DFT results

- Ba₃SiS₅ [I4/mcm, #140]: GGA-PBEsol static dielectric constant ε0 16.3
- SnGeSi₄ [I-4m2, #119]: GFN1-xTB (tight binding) lowest optical-branch frequency at the BZ center (negative for an imaginary mode) 57.13 cm^-1
- SnPdRhHf [F-43m, #216]: GGA-PBEsol (remark: without LO-TO splitting) ω_max(Γ) 157 cm^-1
- F [R-3m, #166], under an applied pressure of 6 GPa: RS-DDH theoretical VBM–CBM gap 8.50 eV
- ordered Ge₂.₅Si₀.₅N₄ [F-43m, #216], -1.5% biaxial strain parallel to (111): r²SCAN mean atomic volume 9.4 Å³/atom
- CsLiZnSe2 [I-4m2]: MACE-MPA-0+D3(BJ) (machine-learned potential) mean atomic volume 25.5 Å³/atom
- WSe3 [Imma]: GGA-PBEsol mass density 7.783 g/cc, average distance from each atom to its closest neighbor 2.466 Å, lattice parameter a 7.003 Å, b 8.690 Å, unit cell dimension c 5.901 Å, average distance from the Se site to the atoms in its nearest-neighbour shell 2.465 Å
- AlBiF₆ [R-3, #148], under an applied pressure of 16 GPa: PET-MAD-S 1.6 (machine-learned potential) mean atomic volume 10.8 Å³/atom
- BeBaSi [Pnma, #62]: GGA-PBEsol mean density of states in a window of roughly ±0.4 eV centred on EF 0.292 states/eV per atom
- Au₅Pt [C2/m, #12], under an applied pressure of 4 GPa: HSE12 theoretical VBM–CBM gap 0.00 eV
- RbTaF3 [Pm-3m], -1.5% biaxial strain in the (001) plane: HSE (remark: doubtful) energy relative to the unstrained structure 1.278 meV atom⁻¹
- ordered Sr₀.₅Ca₀.₅Rh₂Sn₂ [Cmmm, #65], uniaxial ε_[001] = +3%, ε⊥ = 0: GGA-PBEsol (remark: without LO-TO splitting) ω_max(Γ) 223 cm^-1
- AlPt2Zn2Ga2 [R-3m]: r²SCAN mean atomic volume 15.4 Å³/atom
- GaPtLaAl₂ [I4mm, #107]: rVV10 mean density of states in a window of roughly ±0.2 eV centred on EF 0.496 states/eV per atom
- B₃Al₂N₃P₂ [R3m, #160]: r²SCAN mass density 2.999 g/cc, average distance from each atom to its closest neighbor 1.756 Å, lattice parameter a 2.841 Å, average distance from the B site to the atoms in its nearest-neighbour shell 1.691 Å
- AlGa₂B₂Sb₅ [R3m, #160]: r²SCAN heat of formation 0.14 eV atom⁻¹